formula	symmetry	system	theory	remark	result
clean amorphous InGaZnO4	-	surface O atom (bonded to Ga and In, and to In of the adsorbate; 0.8 Å below the adsorbate-free surface's top heavy atom; one of 2 alike) beside reacted InEt3 (split into C4H10In (on O) and C2H5 (on In)), coverage 0.86 × 10¹⁴ cm⁻²	PBEsol ΔSCF on r2SCAN+rVV10 geometries	its lab check passed, but had no case like this; one small patch, and a learned potential made the glass; other products may be lower	BE(O 1s) relative to E_vac of the surface prior to adsorption (single-line experimental calibration) 536.06 eV; O 1s CLS relative to the substrate component -0.03 eV
the reaction N2H4* → NH2NH* + H* on Ru(0001) precovered with 1.3 PhEt per nm²	-	1.59 nm² cell, PhEt: ethylbenzene	optB88-vdW//rev-vdW-DF2	the same calculation in rev-vdW-DF2 missed its lab check on clean surfaces' barriers; any barrier to entering the layer is left out	transition-state energy relative to the gas-phase reactant -0.42 eV
initially bare m-HfO2(-111) after substitution of 0.8 O/nm² by 2 Br per O removed	-	reaction O(surface) + 2 HBr(g) → 2 Br(surface) + H2O(g), surface area of 1.31 nm² per cell	(RPA+rSE)@PBEsol//r2SCAN+rVV10	not checked against measurements; rSE may overbind here	avg. reaction energy, zero to current coverage -2.32 eV
silicon-I	-	interstitial C, charge +1, C2v symmetry, local vibrational mode: the 2nd highest of 2	r2SCAN meta-GGA	-	harmonic isotope shift ν(¹³C) − ν(¹²C) for substitution of the defect C atom -27.2 cm^-1
single Cu atom on free-standing monolayer 1H-WS2 with a single W vacancy	-	adatom binding site, substrate supercell of 80 atoms	HSE06+rVV10 on r2SCAN+rVV10 geometries	-	energy of the highest occupied state referenced to the atom-side vacuum level -5.71 eV; E_LUMO vs. vacuum level on the side with the atom -4.93 eV
EtSH adsorbed on fluorinated monoclinic ZrO2(-111), with 18.0 F per nm²	-	undissociated, 0.75 molecules/nm²	r2SCAN+rVV10	not checked against measurements; the surface is metastable, as it has a lower form; a bond of the surface opens	adsorption energy E_ads (negative = exothermic) -0.93 eV
Cu2O	Pn-3m	Cl on O's site next to interstitial H, in its lowest form at each charge	DD-r2SCAN	not checked against measurements	(1+/0) thermodynamic transition level above the valence band edge 0.26 eV; rate of change with pressure of E_T − E_V for the (+1/0) level -1 meV/GPa; ∂(E_CBM − ε(+1/0))/∂P 21 meV/GPa
intermediate state in Si-O bond cleavage by H2SO4(aq) in SiO2 modeled as the cluster Si(OSiH3)3-OH	-	3 further explicit waters, etchant at 1 mol/L, its parts already together, associative path; at this point: adduct	B3LYP-D4/C-PCM	-	r(Si–O_leaving) 2.038 Å
amorphous In-Ga-Zn oxide (In:Ga:Zn = 3:1:2)	-	O atom (bonded to 1 In and 2 Ga; 2.73 Å from the defect) at interstitial H (charge -1; as H on metal; nearest metals In at 1.7 Å, Ga at 1.9 Å, Zn at 2.9 Å, Ga at 3.0 Å and Ga at 3.2 Å)	r2SCAN meta-GGA	not checked against measurements; a learned potential made the glass; usually not the lowest form at this charge; without the cell's charged background, about 0.2 eV higher per unit of positive charge; with the core hole its sign may differ	initial-state O 1s core-level binding energy shift relative to the O average in the defect-free film 0.19 eV; initial-state contribution to the O 1s binding energy shift, referenced to the same atom with no defect present -0.18 eV
antipolar Pbca-ZrO2 with 6.25% of the host cations replaced by silicon	-	epitaxially strained to the (001) plane of the polar phase at -2% biaxial strain, in its own lowest-energy orientation, single Zr30Si2O64 SQS	DFT (PBEsol)	not checked against measurements	shortest lattice parameter of the pseudocubic cell 4.938 Å; intermediate pseudocubic lattice constant 5.103 Å; long-axis lattice parameter of the pseudocubic cell 5.184 Å
wurtzite aluminum nitride	-	N–H complex (N_i–H_i), charge -1, spin 1/2, about Cs symmetry, nucleus: Al with 5 N at 1.92 to 1.99 Å, 1.94 Å from the atom with the most spin, mean of 2 alike	DD-PBE0 on HSE06 geometries	this charge is never the stable one	²⁷Al quadrupolar coupling constant 4.07 MHz; net spin within the atom's Voronoi cell 0.003 electrons
gas-phase dissociative ionization e⁻ + Pt(acac) → Pt + acac⁺ (rearranged) + 2 e⁻	-	acac: acetylacetonato	B2GP-PLYP-D3(BJ)//ωB97X-D3(BJ)	not checked against measurements; a ground state's spin is unsure	thermodynamic threshold energy at 0 K 11.28 eV
Gd-substituted m-phase ZrO2 (P21/c) with a Gd cation fraction of 12.5% and a compensating O-vacancy fraction of 3.12%	-	epitaxially strained to the (001) plane of the polar phase at -2% biaxial strain, in its own lowest-energy orientation, single Zr28Gd4O62 SQS	r2SCAN+rVV10	-	volume per cation site 34.88 Å^3; mean biaxial stress (tension positive) -8.5 GPa
thermal ALD of Mo on Mo(110) from MoOF4, then SiH4	-	doses: 10 Pa for 2 s then 100 Pa for 10 s, with 5 s purges	a mean-field microkinetic model on rev-vdW-DF2 (worse than guessing on published processes)	this model missed its lab check; some by-products' volatility is assumed; by-products leave only because the model's crowding weakens their binding; self-limited growth; the outcome rests on a by-product's vapour pressure, which is very unsure	net Mo atom uptake per ALD cycle at 100 °C 5.4 atoms/nm²
(0001) face of 4H-SiC with a single OH on every outermost silicon	-	reaction Ru(tmm)(CO)3 → Ru(tmm)(CO)2* + CO (Ru(tmm)(CO)3 = tricarbonyl(trimethylenemethane)ruthenium), 0.98 nm² slab cell, gas phase at 10 Pa	transition-state theory on optB88-vdW//r2SCAN+rVV10	r2SCAN+rVV10 missed its lab check on sticking probabilities; a higher saddle may lie on the way; on the hexagonally stacked one of this polytype's two terraces	activation energy of the reaction from the adsorbed state, from the local Arrhenius slope at 250 °C 1.74 eV; log10 of the surface reaction rate constant relative to the adsorbed state, k in s⁻¹, T = 250 °C -3.5; log10 of the reaction probability at 250 °C -15.8
cubic BN (boron nitride)	F-43m	interstitial O, neutral charge state	DFT (PBEsol)	from a small supercell, whose images affect the defect strongly	d_NN(O–N) 1.31 Å; bond-stretching force constant k between O and its nearest N neighbor 51.8 eV/Å²; d(O–B) for the 2 closest B atoms 1.43 Å; stretching force constant between oxygen and each of its 2 nearest boron atoms 19.0 eV/Å²